Computed values

Within r2SCAN+rVV10, orthorhombic Sc2Te2S [Fddd] is found to have a net moment of 0.00 μB per atom.

orthorhombic Sc2S3 [Immm] was studied in r2SCAN+rVV10, where its net moment equals 0.00 μB per atom.

Within GGA-PBEsol, hexagonal PaIr3B2 [P6/mmm] is found to have a net moment of 0.00 μB per atom.

Within r2SCAN+rVV10, orthorhombic Er2TiS5 [Pbam] (remark: 4f moments left out) is found to have a net moment of 0.00 μB per atom.

monoclinic Sc2IrO5 [C2/c] was studied in HSE, where its net moment equals 0.00 μB per atom.

Within r²SCAN, HfW2O6 [P21/c] is found to have a net moment of 0.00 μB per atom.

YCoSi [P63/mmc] was studied in r²SCAN, where its net moment equals 0.00 μB per atom.

YMg3AsP2 [P21/m] was studied in r2SCAN+rVV10, where its net moment equals 0.00 μB per atom.

monoclinic Sr5C2Te [Cm] was studied in r²SCAN (remark: the magnetic order is undecided), where its net moment equals 0.07 μB per atom.

monoclinic Al2Te3 [P21/m] was studied in r2SCAN+rVV10, where its net moment equals 0.00 μB per atom.

trigonal Zn3HfS5 [P3m1] was studied in r2SCAN+rVV10, where its net moment equals 0.00 μB per atom.

orthorhombic VPd2 [Immm] was studied in r²SCAN, where its net moment equals 0.00 μB per atom.

orthorhombic Fe4CoB3 [Fmm2] was studied in r²SCAN, where its net moment equals 1.34 μB per atom.

orthorhombic Zn2MoO5 [Immm] was studied in r²SCAN, where its net moment equals 0.00 μB per atom.

Within r2SCAN+U, orthorhombic SrTiO2 [Pmma] is found to have a net moment of 0.00 μB per atom.

Within r2SCAN+rVV10, Cu2MnHfS4 [Cc] is found to have a net moment of 0.00 μB per atom.

Pb3S [P4/nmm] was studied in r2SCAN+rVV10, where its net moment equals 0.00 μB per atom.

Within r²SCAN, Co3Ni3Cu [Pmma] (remark: the magnetic order is undecided) is found to have a net moment of 1.11 μB per atom.

tetragonal Zn2GaAsN4 [I-42m] was studied in r²SCAN, where its net moment equals 0.00 μB per atom.

tetragonal Sr3Ti2VN6 [P4/nmm] was studied in r²SCAN, where its net moment equals 0.00 μB per atom.

Within r²SCAN, orthorhombic Fe3NS2 [Cmc21] is found to have a net moment of 0.00 μB per atom.

Within r2SCAN+rVV10, FeP3N6 [C2] is found to have a net moment of 0.00 μB per atom.

orthorhombic FeSeF7 [Cmc21] was studied in r2SCAN+U, where its net moment equals 0.00 μB per atom.

Within r2SCAN+U, perovskite LuNiO3 [Pnma] is found to have a net moment of 0.20 μB per atom.

orthorhombic CaV2O6 [Pbcn] was studied in r2SCAN+rVV10, where its net moment equals 0.00 μB per atom.

monoclinic Cr3Ni3Pd [C2/m] was studied in r²SCAN, where its net moment equals 0.15 μB per atom.

Within r²SCAN, rhombohedral Mn2CoNiAs2 [R3m] is found to have a net moment of 1.17 μB per atom.

Within HSEsol, monoclinic Ca2AlAsO6 [P21/c] is found to have a net moment of 0.00 μB per atom.

monoclinic MgGeO2(OH)2 [Cm] was studied in HSE06+D3, where its net moment equals 0.00 μB per atom.

Within r2SCAN+rVV10, ScSiBi4 [P2/c] is found to have a net moment of 0.00 μB per atom.

Within r2SCAN+rVV10, trigonal WBi3 [P3m1] is found to have a net moment of 0.00 μB per atom.

Within r2SCAN+U, orthorhombic Fe2Ti6O15 [Pmm2] is found to have a net moment of 0.00 μB per atom.